Computed values

- diamond cubic Si (Fd-3m), Ga on Si's site next to In on Si's site, in its lowest form at each charge: HSE (remark: the pair may not be bound; a charge isn't stable at this strain) change in formation energy at -2% biaxial strain in the (001) plane in the most favourable orientation (charge -2, Fermi level at the valence band top) 22 meV, change in formation energy at +2% biaxial strain in the (001) plane in the most favourable orientation (charge -2, Fermi level at the valence band top) -571 meV, change in formation energy at -1% strain under uniaxial stress along [110] in the most favourable orientation (charge -2, Fermi level at the valence band top) -99 meV, change in formation energy at +1% strain under uniaxial stress along [110] in the most favourable orientation (charge -2, Fermi level at the valence band top) -135 meV